Ca3Hf2Te7 (I4/mmm) by DFT (r2SCAN) -> formation energy -1.07 eV/atom
Cs2PbO2 (P-1, No. 2) by DFT (PBEsol) (remark: doubtful) -> hole mass (harmonic mean over directions) 2.184 m_e
zinc tin antimonide (ZnSnSb2) (I-42d, No. 122), -1.5% uniaxial strain along [100] by DFT (r2SCAN) -> volume 31.4 Å³/atom
Mg3Pt3Al2 (Immm, No. 71), on the lattice of Mg3Pt3Zn2 by DFT-LDA -> density of states within about 0.2 eV of the Fermi level 0.351 states/eV per atom
PtPd2Tl (P4/mmm, No. 123) by DFT (PBEsol) (remark: without LO-TO splitting) -> highest zone-center phonon frequency 184 cm-1
SrY4Ag5 (P4/mmm) by PET-OMat-S (machine-learned potential) -> lowest optical phonon at the zone centre (negative if imaginary) 32.41 cm⁻¹
Nb7Mo (P4/mmm, No. 123), +0.75% biaxial strain in the (110) plane by r2SCAN+D3(BJ) -> density of states within about 0.2 eV of the Fermi level 1.232 states/eV per atom, energy relative to the unstrained cell 1.180 meV/atom, mean in-plane stress, positive in tension 1.152 GPa
HgTlN3O6 (R3, No. 146) by SG4 (remark: doubtful) -> hole mass (harmonic mean over directions) 1.318 m_e
K2BaPtO4 (I-4m2, No. 119) by DFT (PBEsol) (remark: doubtful: a missing or small moment may come from starting with too little spin, or none) -> density of states within about 0.2 eV of the Fermi level 1.373 states/eV per atom
Zn3CdGa2N2O4 (P1, No. 1), +1.5% uniaxial strain along [100], other dimensions held by DFT (r2SCAN) -> mean distance to the nearest neighbour 1.951 Å, shortest distance from N to its first shell of neighbours 1.888 Å, longest distance from N to its first shell of neighbours 2.185 Å
tungsten (W) (Fm-3m, No. 225) by optB88-vdW -> calculated band gap 0.00 eV; vs measured: W (phase not stated): band gap 0 eV (a metal, no gap)
Ba2PtFeZn6 (Fm-3m, No. 225), at 2 GPa by MGGAC -> density of states within about 0.2 eV of the Fermi level 0.472 states/eV per atom
IrPt4Ni3 (I4/mmm, No. 139) by DFT (r2SCAN) -> density of states within about 0.2 eV of the Fermi level 1.085 states/eV per atom, spin polarisation near the Fermi level -46.45 %, shear modulus (Hill average) 109.0 GPa, Young's modulus (Hill average) 286.0 GPa, elastic constant C11 361.8 GPa, elastic constant C12 209.4 GPa
C6H6Cl2N2O (P-1) by HSE06+D3 (remark: doubtful) -> hole mass (harmonic mean over directions) 3.029 m_e
TbTe (Fm-3m), -1% biaxial strain in the (110) plane by LDA (VWN) -> density of states within about 0.2 eV of the Fermi level 7.561 states/eV per atom, mean Fermi velocity 0.453 10⁵ m/s, spin polarisation near the Fermi level -94.68 %, largest spin moment on one atom 5.603 μB
Ag2Cu5 (I4/mmm, No. 139) by optB88-vdW (remark: doubtful: it includes the strain energy of another functional's geometry) -> formation energy 0.06 eV/atom
Nb6Cr (C2/m), +3% biaxial strain in the (010) plane by DFT (PBEsol) -> volume 17.1 Å³/atom
MnNi7 (P-6m2, No. 187) by DFT (PBEsol) -> formation energy -0.02 eV/atom
C10H10Fe (P2_1/c, No. 14), at 4 GPa by HSE06+D3(BJ) -> lowest optical phonon at the zone centre (negative if imaginary) 68.72 cm⁻¹
cesium tin(IV) iodide (Cs2SnI6) (Fm-3m, No. 225) by r2SCAN+D3(BJ)-ATM -> calculated smallest direct gap 0.362 eV
Mo4CrSi3 (I4/mcm, No. 140), +0.5% biaxial strain in the (100) plane by DFT (r2SCAN) -> lattice constant c 4.796 Å, density 7.841 g/cm³, mean distance to the nearest neighbour 2.489 Å, shortest distance from Cr to its first shell of neighbours 2.398 Å, longest distance from Cr to its first shell of neighbours 2.468 Å, strain normal to the (100) plane -0.379 %
CoIrPt4Al8 (C2/m, No. 12), -1.6% biaxial strain in the (010) plane by DFT (r2SCAN) -> longest distance from Co to its first shell of neighbours 2.938 Å, strain normal to the (010) plane 1.189 %
C8H8Br4 (P2_1/c, No. 14), at 0.5 GPa by r2SCAN+D3(BJ) (remark: without LO-TO splitting) -> highest zone-center phonon frequency 3129 cm-1
Mg2PbZnS4 (P3m1, No. 156), on the lattice of Mg2HgZnS4 by DFT (PBEsol) (remark: doubtful) -> hole mass (harmonic mean over directions) 1.207 m_e
AcMnTeO6 (P-31m) by SevenNet-0 (machine-learned potential) (remark: not the ground state) -> volume 15.0 Å³/atom
Mg4MnCd3S4Te4 (Cm, No. 8), +3% uniaxial strain along [010] by TPSSh -> calculated band gap 2.14 eV
BeCdO2 (I-42d) by hybrid DFT (HSE06) -> lattice constant a 4.640 Å, lattice constant c 7.747 Å, density 6.109 g/cm³, mean distance to the nearest neighbour 1.803 Å
C4H7N3Se2 (P2_1/c, No. 14) by rVV10 (remark: doubtful: the cells may differ in a second way, such as a distortion that only some of them made, so their differences needn't come from the stated change) -> mean electron effective mass 0.50 m_e
MnPtNiGa (F-43m, No. 216), at 4 GPa by DFT-LDA -> density of states within about 0.2 eV of the Fermi level 0.628 states/eV per atom, mean Fermi velocity 4.503 10⁵ m/s, spin polarisation near the Fermi level -28.00 %, largest spin moment on one atom 3.268 μB
Mg4PdZn2 (R-3m, No. 166) by DFT (PBEsol) -> volume 18.2 Å³/atom
C6Cl2N2S4 (P2_1/c, No. 14) by r2SCAN+D3(BJ) -> mean electron effective mass 1.50 m_e
TiSOCl6 (P-1, No. 2), -3% biaxial strain in the (001) plane by HSEsol -> calculated smallest direct gap 3.598 eV